DFT results

Calculations on Ti8Al in No. 139 with vdW-DF3-opt2 yield a density of states within about 0.2 eV of the Fermi level of 1.261 states/eV per atom.
Calculations on WMoCrC3 in No. 156 with GGA-PBEsol yield a density of states within about 0.2 eV of the Fermi level of 0.225 states/eV per atom, a shear modulus (Hill average) of 260.2 GPa, a Young's modulus (Hill average) of 634.4 GPa, an elastic constant C11 of 656.4 GPa, an elastic constant C12 of 225.1 GPa and an elastic constant C13 of 188.7 GPa.
Calculations on V2GaC MAX phase with MS1 yield a density of states within about 0.2 eV of the Fermi level of 0.578 states/eV per atom.
With rVV10, we obtain for the (110) surface of Zr4CN3 in P4/mmm (4.6 Å film) a density of states within about 0.2 eV of the Fermi level of 0.482 states/eV per atom.